Calculated properties

quartz (O2Si) in P3221, complex formed by fluorine incorporated on the oxygen sublattice and aluminum incorporated on the silicon sublattice, ground-state configuration in each charge state by HSEsol (remark: the supercell may bias an open shell's anisotropy; not checked against measurements) → dΔE_f/dε for (001) in-plane biaxial strain (positive in tension), q = +1, ε_F = 0 at the VBM -43 meV/%, strain sensitivity of the defect formation energy under [100] uniaxial tensile stress, signed minimum over orientations (q = +1, Fermi level at VBM) -42 meV/%, max. dE_f/dε over orientations (uniaxial stress ∥ [100], tensile ε > 0, q = +1, E_F = E_VBM) 8 meV/%
hydroxylated monoclinic HfO2(001) surface (7.6 bridging OH/nm²), N atom (bonded to 2 C and Hf, and to Hf of the surface) of intact adsorbed HfCp(NMe2)3, surface coverage 0.95 nm⁻² by r²SCAN+rVV10 (remark: partly dissociated, with a bond stretched by over 18%; at best metastable, as a reacted form is lower) → length of the shortest nitrogen–carbon bond 1.47 Å, longest N-C bond distance 1.48 Å, internuclear distance of the nitrogen-hafnium bond 2.25 Å, d(N–Hf_surf) 2.34 Å, height h above the top non-H atom of the adsorbate-free slab 1.2 Å